Formula, Space group, Case, Method, Remark, Isotropic hyperfine parameter a for ²⁷Al [MHz], ²⁷Al anisotropic hyperfine constant b (A∥ = a + 2b) [MHz]
α-Al2O3, -, "substitutional La impurity at the Al site, charge +2, spin 1, about C1 symmetry, nucleus: Al with 5 O at 1.78 to 2.01 Å, 2.25 Å from the atom with the most spin, mean of 2 alike", HSE06, the isotropic part lacks core polarization, -10.0, -0.19
wurtzite AlN, "P63mc, No. 186", "substitutional As impurity at the N site, charge +2, spin 1, about Cs symmetry, nucleus: Al with 3 N at 1.84 to 1.86 Å and 1 As at 2.31 Å, 2.31 Å from the atom with the most spin", DD-PBE0 on HSE06 geometries, the isotropic part lacks core polarization, -10.5, 1.31